1. (101)-oriented alpha-cristobalite SiO2 with 4.9 Q3 Si-OH surface sites per nm², loss peak (mostly the O-H stretch of OH bonded to Si) in the infrared difference spectrum (after less before, reacting groups only, field normal to the surface, 20 cm-1 line width) of the step O-SiMe3* + HfCl4 → O-HfCl3* + SiMe3Cl (earlier: SiMe3(NMe2) binds at O-H and loses NMe2 as HNMe2), 1.6 nm² cell: r2SCAN+rVV10 (remark: not checked against measurements; the product may have lower forms) equivalent single-line IR intensity of the bleach (peak-height basis, per cell) 5.2 km/mol